Task: estimate the DFT (r2SCAN) result for IrCo₁₀Ni₃ [P3m1].
Answer: density of states within about 0.4 eV of the Fermi energy 0.818 states/eV per atom, spin polarization ratio near the Fermi energy -63.79 % and maximum site-projected spin moment 2.070 μB

Task: estimate the DFT (r2SCAN) result for Oᵢ[0] in MgPt₅Ag₂ [C2/m] (32-atom cell).
Answer: density of states within about 0.4 eV of the Fermi energy 0.610 states/eV per atom

Task: estimate the OFR2 result for Se_{P} in Rh₄SiP [R-3m] (1 in 4).
Answer: density of states within about 0.4 eV of the Fermi energy 0.509 states/eV per atom

Task: estimate the DFT (r2SCAN) result for Pt₄Cu₅Ge [P-1].
Answer: density of states within about 0.4 eV of the Fermi energy 0.321 states/eV per atom

Task: estimate the DFT (r2SCAN) result for Sb substituting for Te (next to 5 Mn) in Mn3AlTe6 [P1] (1 in 18).
Answer: density of states within about 0.4 eV of the Fermi energy 0.417 states/eV per atom, spin polarization ratio near the Fermi energy 34.78 %, total spin moment per cell 34.3 μB and maximum site-projected spin moment 3.907 μB

Q: What does r²SCAN+SOC give for Ta_{Mo} in Mo₃Ir [Pm-3n] (8.33% Ta)?
A: The density of states within about 0.4 eV of the Fermi energy is 1.013 states/eV per atom.

Q: What does hybrid DFT (HSE06) give for Pb_{In} in Au₄Zn₃In [Pmma] (1 in 4)?
A: The density of states within about 0.4 eV of the Fermi energy is 0.223 states/eV per atom.

Q: What does DFT (r2SCAN) give for YAg₇Al₅ [C2]?
A: The density of states within about 0.4 eV of the Fermi energy is 0.276 states/eV per atom.

Q: What does hybrid DFT (HSE06) give for V_{Zn}[0] in YZnRhGe₂ [I-4m2] (25-atom cell)?
A: The density of states within about 0.4 eV of the Fermi energy is 0.416 states/eV per atom.

Q: What does DFT (PBEsol) give for a neutral La-on-Ca antisite in CaLa2Zn [P4mm] (32-atom cell)?
A: The density of states within about 0.4 eV of the Fermi energy is 1.155 states/eV per atom.

Task: estimate the HSEsol result for Au_{Ir} in L12 TiIr₃ (1 in 24).
Answer: density of states within about 0.4 eV of the Fermi energy 0.465 states/eV per atom

Q: What does DFT (r2SCAN) give for a neutral N vacancy (5-fold site) in Hf3Zr3TaN8 [R-3m] (30-atom cell)?
A: The density of states within about 0.4 eV of the Fermi energy is 0.275 states/eV per atom.

Q: What does DFT (r2SCAN) give for Nb_{Ti}[0] (site 1 of 3) in Ti₃Ta₂NbRu₆ [P4mm] (24-atom cell)?
A: The density of states within about 0.4 eV of the Fermi energy is 1.062 states/eV per atom.

Task: estimate the r²SCAN+SOC result for NiSiP₂ [P3m1].
Answer: density of states within about 0.4 eV of the Fermi energy 0.357 states/eV per atom

Task: estimate the r²SCAN+rVV10 result for Auᵢ[0] in Au₄In₇Bi [P-43m] (24-atom cell).
Answer: density of states within about 0.4 eV of the Fermi energy 0.329 states/eV per atom

Q: What does DFT (LDA) give for Se_{Sn} in α-tin [Fd-3m] (1 in 32) (remark: doubtful: the average over energy may be far from the value at the Fermi level itself, and can even change the other way)?
A: The density of states within about 0.4 eV of the Fermi energy is 0.204 states/eV per atom.